| Formula | Space group | Case | Theory | Remark | Formation energy [eV atom⁻¹] | measured |
|---|---|---|---|---|---|---|
| Tl<sub>2</sub>Se<sub>5</sub> | C2/m, No. 12 | - | r2SCAN+rVV10 | doubtful: it includes the strain energy of another functional's geometry | -0.2 | - |
| Hf<sub>3</sub>Sc<sub>3</sub>Ru<sub>4</sub>Ir<sub>2</sub> | P4/mmm, No. 123 | - | r2SCAN | - | -0.9 | - |
| Ti<sub>2</sub>Co<sub>3</sub>NiSi<sub>4</sub> | C222, No. 21 | - | HSE06 | - | -0.5 | - |
| Co<sub>3</sub>Ni | P4/mmm, No. 123 | - | PBEsol | - | 0.0 | - |
| ordered InSbS<sub>0.5</sub>Te<sub>2.5</sub> | - | 2D form | SevenNet-0 (machine-learned potential) | - | -0.3 | - |
| Cd4Sn2S3Se3 | Cm | - | MACE-MPA-0 (machine-learned potential) | - | -0.5 | - |
| AuSnBi | Fddd, No. 70 | - | SG4 | doubtful: it includes the strain energy of another functional's geometry | -0.1 | - |
| Ti<sub>8</sub>In | I4/mmm, No. 139 | - | revTPSS | doubtful: it includes the strain energy of another functional's geometry | -0.1 | - |
| AlVNb<sub>2</sub>O<sub>8</sub> | Cm, No. 8 | spins ferromagnetic | r2SCAN | - | -3.0 | - |
| Pd<sub>3</sub>InSn<sub>2</sub> | P6/mmm, No. 191 | - | RPA@r2SCAN | doubtful: it includes the strain energy of another functional's geometry | -0.5 | - |
| MgFePd<sub>6</sub> | Cmmm, No. 65 | - | PBEsol | - | -0.3 | - |
| Ba<sub>8</sub>Cu<sub>3</sub>Au<sub>3</sub>Zn<sub>2</sub> | P1, No. 1 | - | PBEsol | - | -0.3 | - |
| Y2CI2 | P-3m1 | - | HSE06+D3(BJ) | - | -1.4 | - |
| HfO<sub>2</sub> (hafnium oxide) | Pbca, No. 61 | - | PBEsol | - | -3.6 | HfO2 (monoclinic, P21/c): formation enthalpy -1144.7 kJ/mol (298 K) |
| Rh<sub>2</sub>Pt<sub>2</sub>Ni<sub>3</sub>Al<sub>7</sub> | P4/mmm, No. 123 | - | LDA | doubtful: it includes the strain energy of another functional's geometry | -0.9 | - |
| Sc<sub>4</sub>GaC<sub>2</sub>Sb | P-6m2, No. 187 | - | LDA | - | -0.7 | - |
| CoPt<sub>6</sub>Ni<sub>5</sub> | Cmmm, No. 65 | - | r2SCAN | doubtful: it includes the strain energy of another functional's geometry | -0.1 | - |
| FeHf<sub>2</sub>Si<sub>2</sub> | Immm, No. 71 | - | HSE06 | - | -0.5 | - |
| Cd2Al3GaS8 | C2 | - | PET-MAD-S 1.6 (machine-learned potential) | - | -1.1 | - |
| AuPd2NiSn2 | P3m1 | - | HSE06 | - | -0.4 | - |
| CaZn2As2 | P4/nmm | - | r2SCAN+rVV10 | doubtful: it includes the strain energy of another functional's geometry | -0.5 | - |
| Au<sub>2</sub>AgSb | P4/mmm, No. 123 | - | RPA@r2SCAN | - | 0.1 | - |
| LuAsO<sub>4</sub> (lutetium arsenate) | P2<sub>1</sub>/c, No. 14 | - | PBEsol | - | -2.3 | - |
| In<sub>5</sub>GaSb<sub>6</sub> | P3m1, No. 156 | - | optB88-vdW | doubtful: it includes the strain energy of another functional's geometry | -0.1 | - |
| Ni<sub>2</sub>AgCu<sub>2</sub>In | P-6m2, No. 187 | - | RPA@r2SCAN | - | 0.1 | - |
| Hf<sub>6</sub>SnBi<sub>2</sub> | P-62c, No. 190 | - | PBEsol | - | -0.2 | - |
| Sr2ScFe3O9 | P-3m1 | - | TM | doubtful: it includes the strain energy of another functional's geometry | -2.1 | - |
| V<sub>5</sub>Pt<sub>3</sub> | P-4m2, No. 115 | - | PBEsol | - | -0.5 | - |
| NaPbTiBiO<sub>6</sub> | F-43m, No. 216 | - | MACE-MPA-0 (machine-learned potential) | - | -1.8 | - |
| ordered In<sub>0.75</sub>Al<sub>0.25</sub>Sb | C2/c, No. 15 | - | PBEsol | - | 0.0 | - |
| Al<sub>3</sub>NP<sub>2</sub> | P3m1, No. 156 | - | WC | - | -0.6 | - |
| GeBi<sub>2</sub>Te<sub>4</sub> | I-4m2, No. 119 | - | PBEsol | - | 0.0 | GeBi2Te4 (R-3m): formation enthalpy -114 kJ/mol |